Calculations on MgPtO$_{3}$ (magnesium platinum oxide) (space group Cmcm) with DFT (r2SCAN) yield a crystallographic density D$_{x}$ of 8.748 g/cm^3, an average nearest-neighbour interatomic distance of 2.021 angstrom, an a-axis length of 3.028 angstrom, a b-axis length of 9.504 angstrom, a lattice constant c of 7.055 angstrom and an average nearest-neighbor distance at the 8-coordinate Mg site of 2.270 angstrom.
With DFT (r2SCAN), we obtain for ordered WGe$_{0.5}$Si$_{0.5}$ (space group Fm-3m) a crystallographic density D$_{x}$ of 13.34 g/cm^3, an average nearest-neighbour interatomic distance of 2.665 angstrom, an a-axis length of 6.155 angstrom and an average nearest-neighbor distance at the 8-coordinate W site of 2.665 angstrom.
Calculations on Zr3MoN4 (space group Pmm2) with DFT (r2SCAN) yield a crystallographic density D$_{x}$ of 7.708 g/cm^3, an average nearest-neighbour interatomic distance of 2.237 angstrom, an a-axis length of 3.087 angstrom, a b-axis length of 5.566 angstrom, a lattice constant c of 5.337 angstrom and an average nearest-neighbor distance at the 6-coordinate Mo site of 2.215 angstrom.
With DFT (r2SCAN), we obtain for Fr2KIBr2 (space group C2/m) a crystallographic density D$_{x}$ of 4.322 g/cm^3, an average nearest-neighbour interatomic distance of 3.599 angstrom, an a-axis length of 27.23 angstrom, a b-axis length of 5.158 angstrom, a lattice constant c of 8.940 angstrom and a β (conventional cell) of 109.2 °.